At the ωB97X-D3(BJ) level, the reactant complex of the gas-phase ligand exchange ReCl5 + BH3 → ReHCl4 + BH2Cl (triplet) shows a Re-Cl distance (bond that the reaction breaks) of 2.35 Å, a Re-Cl Mayer bond order (bond that the reaction breaks) of 0.82, a B-H distance (bond that the reaction breaks) of 1.20 Å, a B-H Mayer bond order (bond that the reaction breaks) of 0.95, a Re-H distance (bond that the reaction forms) of 3.29 Å and a Re-H Mayer bond order (bond that the reaction forms) of 0.02. At the ωB97X-V level, the transition state of the gas-phase ligand metathesis of ReCl5 with SiH2I2 yielding ReCl4I and SiH2ClI (triplet pathway) shows a Re-Cl distance (breaking bond) of 2.52 Å, a Re-Cl Mayer bond order (breaking bond) of 0.55, a Si-I distance (breaking bond) of 2.79 Å, a Si-I Mayer bond order (breaking bond) of 0.62, a Re-I distance (forming bond) of 2.77 Å and a Re-I Mayer bond order (forming bond) of 0.72.